| Compound | Space group | Case | Method | Remark | Lowest principal value of the saddle's elastic dipole less the ground state's orientation average (positive if it expands the crystal) [eV] | Middle principal value of the saddle's elastic dipole less the ground state's orientation average (positive if it expands the crystal) [eV] | Highest principal value of the saddle's elastic dipole less the ground state's orientation average (positive if it expands the crystal) [eV] |
|---|---|---|---|---|---|---|---|
| cubic boron monoarsenide | F-43m | interstitial Ge (Ge_i) diffusion, path: the lowest for long-range travel, charge 0 | r²SCAN | not checked against measurements | -12.3 | -7.0 | 10.9 |
| cubic Sc2O3 | Ia-3 | Ca migration by the interstitial mechanism, path: the lowest for long-range travel, charge +2 | HSE | not checked against measurements | -4.6 | 6.7 | 17.1 |
| zinc-blende indium monophosphide | F-43m | interstitial K (K_i) diffusion, path: the lowest for long-range travel, charge +1 | GGA-PBEsol | the same calculation in r2SCAN missed its lab check | -6.2 | 7.0 | 7.0 |
| 3C-gallium monophosphide | - | vacancy-assisted diffusion of substitutional Sc on Ga sites, path: the lowest for long-range travel, charge -3 | r²SCAN | a rival form or path lies close; not checked against measurements | -6.4 | 0.3 | 4.1 |
| α-quartz germanium(IV) oxide | P3_121 | interstitial Br (Br_i) diffusion, path: the lowest for long-range travel along one line, charge +1 | HSE | not checked against measurements | -2.7 | 3.1 | 5.3 |